Simulation summary

| Compound | Symmetry | Method | Result |
|---|---|---|---|
| LaRh3B2 | P6/mmm | PBEsol | shear modulus 97 GPa; Young's modulus 253 GPa |
| SrCoGa4 | Pmma | r2SCAN | formation energy -0.35 eV/atom |